Computed values

At the r2SCAN+rVV10 level, Bi2 Gd1 I1 O7 [Cm, no. 8] shows a calculated density of 7.87 g/cm³, an energy above the convex hull of competing phases of 18 meV per atom and an atomisation energy per atom of 4.43 eV atom⁻¹. According to DFT (r2SCAN), Ca1 O13 Pd4 Ti2 [P1̄, no. 2] has a calculated density of 5.23 g/cm³ and an atomisation energy per atom of 4.70 eV atom⁻¹. According to r2SCAN+U, Ni1 O2 Sr1 [Cmcm, no. 63] (non-spin-polarized) has a calculated density of 5.36 g/cm³. According to r2SCAN+U, Cl4 Cr1 Tl2 [Cmce, no. 64] has a calculated density of 5.03 g/cm³. At the DFT (r2SCAN) level, Li1 O4 Ti1 Y1 [P4/nmm, no. 129] shows a calculated density of 4.31 g/cm³, an energy above the convex hull of competing phases of 49 meV per atom and an atomisation energy per atom of 6.43 eV atom⁻¹. According to DFT (r2SCAN), Mg1 O5 Pb1 Sc2 [Cmcm, no. 63] has a calculated density of 6.05 g/cm³, an energy above the convex hull of competing phases of 111 meV per atom and an atomisation energy per atom of 5.95 eV atom⁻¹. According to DFT (r2SCAN), BAsO3 [P213] has a calculated density of 1.98 g/cm³, an energy above the convex hull of competing phases of 13 meV per atom and an atomisation energy per atom of 5.41 eV atom⁻¹. According to DFT (r2SCAN), Ga1 O4 Ru1 [Cmmm, no. 65] has a calculated density of 6.24 g/cm³, an energy above the convex hull of competing phases of 20 meV per atom, an atomisation energy per atom of 4.87 eV atom⁻¹ and a DOS at the Fermi level of 0.11 per eV per atom.